θ-aluminium oxide, Zr interstitial migration, path: the lowest for long-range travel along one line, charge +2 / PBEsol (remark: a rival form or path lies close; not checked against measurements) / ΔV$_m$ (> 0 if the migration barrier rises under compression): -1.8 Å^3 / rate of change of the diffusion barrier with equibiaxial tensile strain in the (001) plane: 201 meV/% / strain sensitivity of the diffusion (migration) barrier, ∂E$_m$/∂ε, uniaxial stress along [100], tension positive: 27 meV/%
indium(III) phosphide, N interstitial migration, path: the lowest for long-range travel, charge +1 / HSE06 (remark: a change of spin could lower the barrier; a rival form or path lies close; the same calculation in r2SCAN missed its lab check) / ΔV$_m$ (> 0 if the migration barrier rises under compression): -2.1 Å^3 / minimum ∂E$_m$/∂ε$_{biax}$ over orientations, (001) plane, tensile strain positive: -48 meV/% / strain derivative of the migration barrier for biaxial strain in the (001) plane (tensile positive), maximum over orientations: 122 meV/% / minimum strain derivative of the migration barrier over orientations, uniaxial stress along [110] (tensile strain positive): -24 meV/% / upper limit over orientations of the slope of hopping barrier versus tensile strain, uniaxial loading along [110]: 78 meV/%